Computed values

formula, symmetry, system, functional, remark, result
C on Se's site in free-standing monolayer WSe2 (2H) under 2% biaxial compression, -, -, DFT-HSE06, not checked against measurements, formation energy when neutral (from graphite and solid Se) 3.23 eV
"initially bare CoSi2(111), ending in a Si-Co-Si trilayer, after adsorbing 0.9 F per nm²", -, 1.10 nm² cell, r²SCAN+rVV10, from a provisional projection, "back-bond strength as mean ICOHP before modification, Si–Co bonds that stay intact at surface Si bonding to 1 added F -2.43 eV; post-modification mean ICOHP of surviving back bonds to Co at surface Si bonded to 1 added F -2.19 eV"
IrSi, Pnma, Ir-Si divacancy, RPBE, "the same calculation in r2SCAN missed its lab check on diffusion in compounds; the perfect crystal would probably distort at 0 K; a lower path may exist; the crystal distorts easily, so it may depend on the cell", "energy barrier for migration in the a direction, E_m 1.74 eV; migration energy along a, referenced to the lowest-energy metastable state on the migration path 1.31 eV; E_m along b 1.33 eV; migration energy along b, referenced to the lowest-energy metastable state on the migration path 1.04 eV; c-axis migration barrier 1.74 eV; E_m (∥ c) from the lowest metastable minimum on the path 1.31 eV"
low-density amorphous structure of InGaZnO4 at 5.53 grams per cubic centimetre, -, "In atom (bonded to 5 O at 2.04 to 2.21 Å), sample 8, generated by quenching, no defect introduced", LAK on r²SCAN geometries, "such values missed their lab check, which had only other elements; a learned potential made the glass; the sign means little, as η is near 1", ¹¹⁵In NQCC (C_Q) -225 MHz